We ran HSE06 on ScPt₂Pb intermetallic (Fm-3m) (at the lattice parameters of ScCo₂Pb) and found that its lowest optical phonon at the zone centre (negative if imaginary) is 62.77 cm⁻¹.

We ran r²SCAN on SiS₂ (Fdd2) (remark: doubtful: two programs disagree under PBEsol) and found that its lattice constant a is 10.79 Å and its lattice constant c is 7.787 Å.